formula & space group & lab value & method & result \\
\hline
K2Fe(PO4)2 & P-3 & - & r²SCAN+U & highest spin moment in any atom-centred sphere 3.90 μ_B \\
Pu2Cl3F & C2/m & - & r²SCAN+U & highest spin moment in any atom-centred sphere 5.11 μ_B \\
In2Ti3Se6 & P-1 & - & r2SCAN meta-GGA & highest spin moment in any atom-centred sphere 0.55 μ_B \\
tetragonal SrCrO3 & P4/mmm & ordered moment 0.8 μB (tetragonal perovskite, for Cr, minority tetragonal phase) & r²SCAN+U & highest spin moment in any atom-centred sphere 1.72 μ_B \\
MgNiGe2O6 & C2/c & - & r²SCAN+U & highest spin moment in any atom-centred sphere 1.71 μ_B \\
CrHf2S4 & C2/m & - & r2SCAN meta-GGA & highest spin moment in any atom-centred sphere 3.43 μ_B \\
La2Co2Ag & Cmmm & - & r2SCAN meta-GGA & highest spin moment in any atom-centred sphere 1.54 μ_B \\
Ni(IO3)2·2H2O & Pbca & - & r²SCAN+rVV10 & highest spin moment in any atom-centred sphere 1.66 μ_B; avg. spin splitting (VBM − 1 eV to VBM) 0.012 eV; mean spin-splitting energy over the first 1 eV of the unoccupied bands 0.022 eV; E(best non-AM order) − E(best AM order) 0.0 meV per magnetic atom \\